DFT results

Task: estimate the OFR2 result for O<sub>2</sub>W(110) surface [Fm-3m, #225] (slab thickness = 3.5 Å).
Answer: work function 3.8 eV
As measured, O2W (P21/c) has a work function of 4.95 eV.

Task: estimate the DFT (PBEsol) result for a (110) slab of HfMnRhTi (≈9-Å-thick layer).
Answer: work function 4.3 eV

Task: estimate the HISS result for FeMnSn<sub>4</sub>(100) surface [I422, #97] (slab thickness = 12.9 Å) (remark: doubtful).
Answer: work function 4.4 eV

Task: estimate the DFT (PBEsol) result for a (10-10) slab of AlLa<sub>3</sub>Pd<sub>6</sub>Zn<sub>2</sub> (≈10-Å-thick layer with the outermost La substituted by Ce, indices in the ordered crystal's lattice basis) (remark: doubtful: the cells may differ in a second way, such as a distortion that only some of them made, so their differences needn't come from the stated change).
Answer: work function 3.9 eV

Q: What does r2SCAN meta-GGA give for the (10-11) surface of Pt2NiSi4 [R-3m] (9.7 Å film)?
A: The work function is 4.9 eV.

Task: estimate the r2SCAN meta-GGA result for Hf<sub>2</sub>N<sub>5</sub>Zr<sub>3</sub>(110) surface [I4/mmm, #139] (slab thickness = 9.1 Å).
Answer: work function 1.9 eV

Q: What does rev-vdW-DF2 give for a nanosheet of Se<sub>2</sub>Ti [P-3c1, #165] (2L)?
A: The work function is 5.6 eV.

Q: What does mBEEF give for the (10-11) surface of Ta2N [P-31m] (13.4 Å film)?
A: The work function is 3.6 eV.

Q: What does HSEsol give for a (001) slab of Sn<sub>2</sub>Sr<sub>5</sub> (thickness ≈ 8 Å, In substituted for the outermost Sn) (remark: doubtful: this k-mesh is coarse for a metal)?
A: The work function is 3.0 eV.

Q: What does rev-vdW-DF2 give for a (101) film of SrNi4Sn2 (about 8 Å thick, with Pt for the outermost Ni)?
A: The work function is 4.1 eV.

Q: What does BEEF-vdW give for Ge<sub>2</sub>LaMnNb(100) surface [I-4m2, #119] (slab thickness = 4.0 Å)?
A: The work function is 3.8 eV.

Q: What does HSE06 hybrid DFT give for As<sub>2</sub>Mo(010) surface [C2/m, #12] (slab thickness = 8.2 Å)?
A: The work function is 4.6 eV.

Task: estimate the r2SCAN meta-GGA result for Ba<sub>2</sub>CuO<sub>4</sub>(001) surface [I4/mmm, #139] (slab thickness = 19.1 Å).
Answer: work function 3.2 eV

Task: estimate the HSE06 hybrid DFT result for the (110) surface of Sc2RuZn2 [I4/mmm] (6.8 Å film).
Answer: work function 4.1 eV

Q: What does DFT-LDA give for CHfZr(11-20) surface [P3m1, #156] (slab thickness = 8.2 Å)?
A: The work function is 3.4 eV.

Q: What does DFT (PBEsol) give for a (100) slab of As<sub>3</sub>Ba<sub>2</sub>Ta (≈13-Å-thick layer with the outermost As substituted by P, indices in the ordered crystal's lattice basis)?
A: The work function is 2.1 eV.

Q: What does DFT-LDA give for the (110) surface of V2Al3 [P4/m] (8.5 Å film)?
A: The work function is 3.9 eV.

Q: What does DFT (PBEsol) give for As<sub>2</sub>BaNiTi(100) surface [I-4m2, #119] (slab thickness = 12.0 Å) (remark: doubtful)?
A: The work function is 3.9 eV.

Task: estimate the DFT (PBEsol) result for the (001) surface of USb [Fm-3m] (12.2 Å film).
Answer: work function 4.2 eV

Task: estimate the r2SCAN meta-GGA result for a (100) film of CaMn2NP (about 7 Å thick (on the ordered crystal's own axes)) (remark: doubtful).
Answer: work function 3.7 eV

Task: estimate the r2SCAN+SOC result for the (110) surface of WPt5Cu4 [P4/mmm] (7.8 Å film).
Answer: work function 5.1 eV

Task: estimate the DFT-LDA result for Ag<sub>2</sub>Cu<sub>7</sub>(110) surface [I4/mmm, #139] (slab thickness = 7.7 Å).
Answer: work function 4.9 eV

Q: What does BEEF-vdW give for a (010) slab of Ir<sub>5</sub>Mn (thickness ≈ 11 Å, Rh substituted for the outermost Ir)?
A: The work function is 5.1 eV.

Q: What does DFT-LDA give for Al<sub>3</sub>CuRu(110) surface [I4mm, #107] (slab thickness = 8.8 Å)?
A: The work function is 4.5 eV.